HSE06 predicts that Ca3 P1 Sb1 (Pmmn) (in the unit cell of Sr3PSb) has a calculated band gap of 1.44 eV.
r²SCAN predicts that ordered Hf0.625Zr0.375N (P2/m) has a density of electronic states g(E) within roughly 0.4 eV on either side of the Fermi level of 0.281 states/eV per atom.